[binary-encounter-Bethe (BEB) theory on Hartree-Fock orbitals with an ωB97M-V threshold] gaseous SbCl3(SMe2), name: trichloro(dimethyl sulfide)antimony (remark: not checked against measurements): electron energy at the peak of the ionisation cross section = 68 eV
[binary-encounter-Bethe (BEB) theory on G0W0 levels//ωB97X-D3(BJ)] gaseous GeHCl, name: chlorogermylene (remark: not checked against measurements): electron energy at the peak of the ionisation cross section = 59 eV
[binary-encounter-Bethe (BEB) theory on G0W0 levels//ωB97X-D3(BJ)] gaseous 2-C4F8, name: (E)-octafluoro-2-butene (remark: not checked against measurements): electron energy at the peak of the ionisation cross section = 117 eV
[binary-encounter-Bethe (BEB) theory on G0W0 levels//ωB97X-D3(BJ)] gaseous GaClBr, name: bromochlorogallium (remark: not checked against measurements): electron energy at the peak of the ionisation cross section = 65 eV